{"formula": "the reaction Rh(CO)4* → Rh(CO)3* + CO* on Rh(111) precovered with 4.0 O per nm²", "case": "1.01 nm² cell", "xc": "harmonic transition-state theory on r2SCAN+rVV10//rev-vdW-DF2", "remark": "the same calculation in rev-vdW-DF2 missed its lab check on clean surfaces' barriers; the layer rearranges into a higher form than its reference, and a lower one may exist; the search may have missed a lower arrangement of the layer; the slab's lower magnetic state isn't used", "common logarithm of the rate constant of the back reaction in s⁻¹ per site, at 300 °C and unit coverages": 6.4}
{"formula": "the reaction Sc(cyclo[C(CH2)CHCHCHCH])* → Sc* + cyclo[C(CH2)CHCHCHCH]* on Al/Sc-terminated Al3Sc(111) precovered with 12.1 N per nm²", "case": "1.16 nm² cell", "xc": "harmonic transition-state theory on r2SCAN+rVV10//rev-vdW-DF2", "remark": "the same calculation in rev-vdW-DF2 missed its lab check on clean surfaces' barriers; the surface itself rearranges; the layer rearranges into a higher form than its reference, and a lower one may exist; the layer rearranges into a lower form than its reference; the layer has a lower arrangement that the search missed; counts from the reactant's rearranged layer; the top may be too high, as its layer is in a higher form than the reactant's; may include a further rebuilding of the surface", "common logarithm of the rate constant of the back reaction in s⁻¹ per site, at 300 °C and unit coverages": -14.4}
{"formula": "elementary step Al(CH₃)₃Cl* + * → Al(CH₃)₃* + Cl* on W(110)", "xc": "harmonic transition-state theory on RPBE//rev-vdW-DF2", "remark": "the barrier may be far too high, as the path may not begin at the reactant's lowest pose; further bonds break past the saddle", "common logarithm of the rate constant of the back reaction in s⁻¹ per site, at 300 °C and unit coverages": 6.3}
{"formula": "splitting of adsorbed C2 into 2 adsorbed carbon atoms on the silicon-terminated (111) face of CoSi₂", "xc": "harmonic transition-state theory on r2SCAN+rVV10//rev-vdW-DF2", "remark": "the same calculation in rev-vdW-DF2 missed its lab check on barriers; the surface itself rearranges; the saddle has no imaginary mode on a rigid slab; the barrier may be too low, as DFT didn't follow the whole path", "common logarithm of the rate constant of the back reaction in s⁻¹ per site, at 300 °C and unit coverages": 7.3}
{"formula": "the reaction IrH(CO)4* → Ir(CO)4* + H* on Ir(111)", "xc": "harmonic transition-state theory on RPBE//rev-vdW-DF2", "remark": "a ligand is bound by another atom than usual; it probably has a faster way to split; only an estimate, as no saddle converged; a reactant or product has no intact minimum", "common logarithm of the rate constant of the back reaction in s⁻¹ per site, at 300 °C and unit coverages": 10.6}
{"formula": "splitting of adsorbed BHN(C(CH₃)(NCH₃))(CH₃) into surface-bound BH and N,N'-dimethylacetamidinate fragments on the (10-15) face of ruthenium", "case": "Me-amd: N,N'-dimethylacetamidinate", "xc": "harmonic transition-state theory on RPBE//rev-vdW-DF2", "remark": "the barrier may be far too high, as the path may not begin at the reactant's lowest pose", "common logarithm of the rate constant of the back reaction in s⁻¹ per site, at 300 °C and unit coverages": 5.1}
{"formula": "reaction Co(tmeda)Cl* → CoCl* + tmeda* on Al/Co-terminated CoAl(110)", "case": "tmeda: tetramethylethylenediamine", "xc": "harmonic transition-state theory on r2SCAN+rVV10//rev-vdW-DF2", "remark": "the same calculation in rev-vdW-DF2 missed its lab check on barriers; the energy of spin polarization is rev-vdW-DF2's; the program warned about an electronic state; may be too high, as its change with spin is borrowed; only an estimate, as no saddle converged; the slab's lower magnetic state isn't used", "common logarithm of the rate constant of the back reaction in s⁻¹ per site, at 300 °C and unit coverages": 10.1}
{"formula": "reaction CH2C* → CH2* + C* on Si-terminated TiSi(210) (axes b < c < a)", "xc": "harmonic transition-state theory on optB88-vdW//rev-vdW-DF2", "remark": "the same calculation in rev-vdW-DF2 missed its lab check on barriers; the surface itself rearranges", "common logarithm of the rate constant of the back reaction in s⁻¹ per site, at 300 °C and unit coverages": 1.4}